Simulation summary

We ran PBEsol ΔSCF on r2SCAN+rVV10 geometries on a surface Si atom (bonded to 3 Si, and to C of the adsorbate; 2.0 Å below the adsorbate-free surface's top heavy atom) beside reacted InMe3 (split into C2H6ClIn (with Cl from the slab, with no bond to the surface) and CH3 (on Si)) on Cl–Si(111) (one Si–Cl bond per top-layer atom) (at a coverage of 0.87/nm²) (remark: its lab check passed, but had no case like this; other products may be lower) and found that its core-level Si 2p3/2 binding energy (from the vacuum level of the adsorbate-free surface, calibrated to one measured line) is 105.13 eV and its core-level Si 2p3/2 binding-energy shift (relative to the substrate's own line) is 0.00 eV.